Simulation summary

| Compound | System | Theory | Remark | ΔE_ads (negative means binding) [eV] |
|---|---|---|---|---|
| TiCl₄ on hydroxylated m-HfO₂ (-111) with 2.3 on-top OH, 2.3 bridging OH and 2.3 co-adsorbed H₂O molecules per nm² | 0.76 intact molecules per nm² | rev-vdW-DF2//r²SCAN+rVV10 | not checked against measurements; partly dissociated, with a bond stretched by over 18%; a bond of the surface opens | -1.82 |